Task: estimate the SevenNet-l3i5 (machine-learned potential) result for B1 H5 Mg1 [C2/c].
Answer: ΔEf -0.12 eV per atom

Q: What does r2SCAN+rVV10 give for ScMn2In4 [I4/mmm]?
A: The ΔEf is -0.16 eV per atom.

Q: What does vdW-DF-cx give for In1 O4 Ru1 [P2₁/c] (remark: doubtful: it includes the strain energy of another functional's geometry)?
A: The ΔEf is -1.36 eV per atom.

Task: estimate the r2SCAN+D3(BJ) result for C1 Li1 N1 O1 [R3̄].
Answer: ΔEf -0.32 eV per atom

Task: estimate the r2SCAN+rVV10 result for In1 Pt4 [Imma].
Answer: ΔEf -0.29 eV per atom

Task: estimate the rMS-RPBEl result for C2 Pb2 Ta3 Ti1 [P3m1].
Answer: ΔEf -0.32 eV per atom

Task: estimate the r2SCAN+SOC result for Zr3ScPt4Pd8 [I4/mmm] (remark: doubtful: it includes the strain energy of another functional's geometry).
Answer: ΔEf -0.97 eV per atom

Q: What does PBEsol give for Co2 U1 [Fd3̄m]?
A: The ΔEf is -0.26 eV per atom.

Q: What does HSE06 give for Cu1 Rh4 Sc5 [P4/mmm] (remark: doubtful: it includes the strain energy of another functional's geometry)?
A: The ΔEf is -1.07 eV per atom.

Task: estimate the HSE06 result for Pb2CdSnSe4 [R3m].
Answer: ΔEf -0.55 eV per atom

Task: estimate the PBEsol result for Cd1 Cs2 Se3 Sn1 Te1 [P2₁].
Answer: ΔEf -0.78 eV per atom

Q: What does optPBE-vdW give for Ag2 In1 S4 Sc1 [P222₁] (remark: doubtful: it includes the strain energy of another functional's geometry)?
A: The ΔEf is -0.88 eV per atom.

Task: estimate the PET-OMat-S (machine-learned potential) result for Ge1 In1 Li1 Se4 [I4̄].
Answer: ΔEf -0.61 eV per atom

Q: What does LDA give for BeMg2Te3 [Cmc21]?
A: The ΔEf is -0.66 eV per atom.

Task: estimate the PBEsol result for Ga1 Lu1 O1 Sc6 [F4̄3m].
Answer: ΔEf -0.76 eV per atom

Q: What does LDA give for Ag3 C6 K2 Rb1 [C2/m] (remark: doubtful: it includes the strain energy of another functional's geometry)?
A: The ΔEf is 0.51 eV per atom.